Calculations on TaNbC₂ (P6̄m2) ((0001) in-plane biaxial strain of +0.8%) with LDA (remark: without LO-TO splitting) yield a maximum zone-center phonon frequency (no LO-TO splitting) of 708 cm-1. With PBE+rVV10L, we obtain for PbZrO₃ (lead zirconium oxide) (Pm3̄m) (at the lattice parameters of PbTiO₃) (remark: without LO-TO splitting) a maximum zone-center phonon frequency (no LO-TO splitting) of 777 cm-1. Calculations on GaBP₂ (P3m1) ((0001) in-plane biaxial strain of -0.8%) with PET-OMat-S (machine-learned potential) yield an energy difference ΔE with respect to the unstrained lattice of 1.458 meV per atom and a mean in-plane stress σ∥ (positive = tensile) of -1.850 GPa. With vdW-DF2, we obtain for K₅NaSe₃ (P6̄2m) a ΔEf of -1.17 eV per atom. Calculations on In₃GaTeSe₃ (P3m1) (uniaxially strained by -1.2% along [11̄00]) with PBE+D3(BJ) yield an energy difference ΔE with respect to the unstrained lattice of 0.704 meV per atom and a uniaxial stress (tension positive) of -0.630 GPa. With PET-OMat-S (machine-learned potential), we obtain for RuCoNi₂ (F4̄3m) an atomic volume of 11.9 Å³ per atom. Calculations on ScInAlN₃ (C2/m) ((100) in-plane biaxial strain of -2.4%) with LDA (remark: doubtful) yield an effective mass of electrons of 0.77 mₑ. With HSE06, we obtain for cubic argentous oxide ((001) in-plane biaxial strain of -1.5%) a computed smallest direct gap of 1.195 eV. As measured, unstrained Ag2O (Pn-3m) has a band gap of 1.2 eV (approximate value).